Calculated properties

## freestanding (112)-oriented tetragonal HfO$_2$ (P42/nmc) thin film with a thickness of 8 cation layers, orientation given for a 3.6 × 3.6 × 5.2 Å bulk cell, each surface carrying 4 adsorbed H$_2$O per 36 Å²
one-shot HSE06 on r2SCAN+rVV10 orbitals and geometries results
remark: not checked against measurements; it may have no barrier to the lower form; sensitive to the arrangement of H; only metastable; the k-mesh can miss a band edge
electron affinity averaged over both surfaces: 0.77 eV

## Pbcn GeO$_2$ (001) slab model (α-PbO$_2$ prototype, 6 cation layers, no substrate), indexed using lattice parameters 4.3, 5.3 and 4.8 Å, 2×1 simulation cell, 2 HF per 46 Å² added to each of the two surfaces
r2SCAN+rVV10 results
remark: not checked against measurements; sensitive to the arrangement of H; the k-mesh can miss a band edge
electron affinity measured from the bulk E$_C$ to the mean of the two surface vacuum levels: 5.83 eV